With hybrid DFT (HSE06), we obtain for the (10-10) surface of Sc3RhNi2Sn3 (space group P-62m) (6.3 Å film) a computed energy band gap of 0.00 eV.

With hybrid DFT (HSE06), we obtain for a (10-11) film of Ti4Mo3 (about 11 Å thick ({433} on the underlying cubic axes)) a computed energy band gap of 0.00 eV.

Calculations on the (11-20) surface of Ba2Rh (space group P-3m1) (11.1 Å film) with hybrid DFT (HSE06) yield a computed energy band gap of 0.00 eV.

With HISS, we obtain for orthorhombic NbMo₄ (space group Fmmm) a computed energy band gap of 0.00 eV.